First-principles data

Within r2SCAN, tetragonal Ba4Ge3O10 [I4/mmm] (+0.75% uniaxial strain along [110]) is found to have a V/N of 13.2 Å³ per atom.
Within r2SCAN, cubic Ba3GeO [Pm-3m] is found to have a V/N of 31.0 Å³ per atom.
tetragonal Ag2Cu2TiTe4 (silver copper titanium telluride) [I-42m] (-1.5% biaxial strain in the (001) plane) was studied in PBEsol, where its V/N equals 25.1 Å³ per atom.
Within PET-MAD-S 1.6 (machine-learned potential), tetragonal Ta2PdSb3 (tantalum palladium antimonide) [P-4m2] is found to have a V/N of 20.5 Å³ per atom.